1. MoOCl2 adsorbed on Mo/Si-terminated tetragonal MoSi2(110): r²SCAN+rVV10//rev-vdW-DF2 (remark: the same calculation in rev-vdW-DF2 missed its lab check) E_ads (negative if bound) -4.58 eV, formation energy ΔEf with respect to solid molybdenum and gaseous HCl, H2O and H2 -3.61 eV
2. HF on H-terminated Si0.5Ge0.5(100)-(2×1), with one H per dimer atom, molecularly adsorbed at 0.82 per nm²: r²SCAN+rVV10 (remark: not checked against measurements; one random arrangement of the alloy) adsorption energy E_ads (negative = exothermic) -0.24 eV
3. SiPh(OMe)3 adsorbed on hydroxylated anatase TiO2(001), with 4.7 terminal OH per nm², molecularly adsorbed at 0.39 per nm²: r²SCAN+rVV10 (remark: not checked against measurements; the real surface's reconstruction is left out) adsorption energy E_ads (negative = exothermic) -1.58 eV
4. CF3COOH on clean W(110), molecularly adsorbed at 0.88 per nm²: rev-vdW-DF2 (remark: the same calculation in r2SCAN+rVV10 missed its lab check) adsorption energy E_ads (negative = exothermic) -2.17 eV
5. Cr(CO)6 on α-cristobalite SiO2(101) with 2.4 trimethylsiloxy and 2.4 OH groups per nm², molecularly adsorbed at 0.61 per nm²: ωB97M-V//r²SCAN+rVV10 (remark: not checked against measurements; one of several forms of this termination) adsorption energy E_ads (negative = exothermic) -0.50 eV
6. atomic H adsorbed on bare hexagonal La2O3(0001), surface concentration 0.83E14 cm-2: RPBE-D3//r²SCAN+rVV10 (remark: not checked against measurements) adsorption energy E_ads (negative = exothermic) -0.65 eV, adsorption energy relative to ½ H2 1.64 eV
7. NH2 adsorbed on fluorinated bixbyite Y2O3(111) with 3.1 bridging F per nm², molecularly adsorbed at 0.52 per nm²: RPBE-D3//r²SCAN+rVV10 (remark: not checked against measurements) adsorption energy E_ads (negative = exothermic) -0.79 eV
8. ZrCl4 on H-terminated Si(111), all top-layer Si dangling bonds capped by H, molecularly adsorbed at 0.87 per nm²: RPA+rSE@PBEsol//r²SCAN+rVV10 (remark: not checked against measurements) adsorption energy E_ads (negative = exothermic) -0.42 eV
9. RuOF2 on the (0001) surface of ruthenium: r²SCAN+rVV10//rev-vdW-DF2 (remark: the same calculation in rev-vdW-DF2 missed its lab check; may be bound too weakly, as this method favours another spin; some starts fell apart, so it may be short-lived) E_ads (negative if bound) -4.64 eV, formation energy ΔEf with respect to solid ruthenium and gaseous HF, H2O and H2 -0.04 eV
10. SiH3CH3 bound to the Si-terminated (210) face of TiSi (unit cell with b < c < a): RPBE//rev-vdW-DF2 (remark: the same calculation in rev-vdW-DF2 missed its lab check) E_ads (negative if bound) -0.38 eV, ΔEf (vs. CH4(g), SiH4(g), H2(g)) -0.05 eV
11. SiCl4 adsorbed on amorphous HfO2 with 6.7 OH per nm², coverage 0.84 per nm², intact: RPA@PBEsol//r²SCAN+rVV10 (remark: not checked against measurements; one small patch, and a learned potential made the glass; at best metastable, as a reacted form is lower in r2SCAN+rVV10) adsorption energy E_ads (negative = exothermic) -1.14 eV
12. AlCl3 adsorbed on H-terminated 4H-SiC(000-1), with one H on each top C atom, molecularly adsorbed at 1.02 per nm²: rev-vdW-DF2//r²SCAN+rVV10 (remark: not checked against measurements; counts from the monomer, though the vapour can be largely dimers) adsorption energy E_ads (negative = exothermic) -0.45 eV
13. Rh(acac)(cod) adsorbed on Rh(111) precovered with 3.8 NH per nm², 1.57 nm² cell, acac: acetylacetonate, cod: 1,5-cyclooctadiene: rev-vdW-DF2 (remark: this method missed its lab check on clean surfaces) E_ads (negative if bound) -1.92 eV, adsorption energy relative to that on the clean surface (positive = destabilized) 0.76 eV
14. [AlMe2(OiPr)]2 adsorbed on hydroxylated α-Al2O3(0001), with 15.3 bridging OH per nm², molecularly adsorbed at 0.73 per nm²: RPBE-D3//r²SCAN+rVV10 (remark: not checked against measurements) adsorption energy E_ads (negative = exothermic) -0.98 eV
15. EtOH adsorbed on Mo(110), with half a layer of O in threefold hollows (2×1), molecularly adsorbed at 0.89 per nm²: rev-vdW-DF2 (remark: not checked against measurements) adsorption energy E_ads (negative = exothermic) -0.96 eV
16. dimethylaminosilane on a clean copper (111) surface, molecularly adsorbed at 1.14 per nm²: r²SCAN+rVV10 (remark: this method missed its lab check) adsorption energy E_ads (negative = exothermic) -1.26 eV
17. MgCp2 adsorbed on TiN(111), with a full layer of O in the places of the next N, molecularly adsorbed at 1.08 per nm²: r²SCAN+rVV10 (remark: not checked against measurements; an idealized termination) adsorption energy E_ads (negative = exothermic) -0.55 eV
18. Al(hfac)I2 adsorbed on Al-terminated θ-CuAl2(001), hfac: hexafluoroacetylacetonate: RPBE//rev-vdW-DF2 (remark: the same calculation in rev-vdW-DF2 missed its lab check; an adsorbate has partly split; some starts fell apart, so it may be short-lived) E_ads (negative if bound) -1.04 eV, formation energy (against Al(s), HI(g), H2O(g), CH4(g), HF(g) and H2(g)) 6.94 eV
19. O3 adsorbed at the hydroxylated (111) facet of bixbyite-structured In2O3 bearing 3.4 bridging OH groups per nm², molecularly adsorbed at 0.56 per nm²: RPBE-D3//r²SCAN+rVV10 (remark: not checked against measurements) adsorption energy E_ads (negative = exothermic) -0.46 eV
20. EtOH adsorbed on bare NiSi(010), in the setting Pnma, whose b is the shortest axis, molecularly adsorbed at 0.89 per nm²: vdW-DF2 (remark: not checked against measurements; the thin slab distorts; the surface is metastable, as it has a lower form) adsorption energy E_ads (negative = exothermic) -0.62 eV
21. SiBrCl3 adsorbed on Si-terminated TaSi2(10-12): rev-vdW-DF2 (remark: this method missed its lab check) E_ads (negative if bound) -0.45 eV, ΔEf [HCl(g)/SiH4(g)/HBr(g)/H2(g) reference] -3.55 eV
22. IrCp(CO)2 adsorbed on Ir(111): optB88-vdW//rev-vdW-DF2 (remark: the same calculation in rev-vdW-DF2 missed its lab check) E_ads (negative if bound) -3.45 eV, formation energy ΔEf with respect to solid iridium and gaseous CH4, H2O and H2 6.67 eV
23. H2/cubic TaN(100) adsorption system (bare surface, distorted), molecularly adsorbed at 0.65 per nm²: rev-vdW-DF2 (remark: the same calculation in r2SCAN+rVV10 missed its lab check; the thin slab distorts; the surface is metastable, as it has a lower form) adsorption energy E_ads (negative = exothermic) -0.09 eV
24. OH adsorbed on AlN(0001), with NH2 on three in four of the top Al atoms and NH3 on the rest, coverage 1.00 per nm², intact: ωB97M-V//r²SCAN+rVV10 (remark: not checked against measurements; the slab has an unscreened polarization field) adsorption energy E_ads (negative = exothermic) -0.46 eV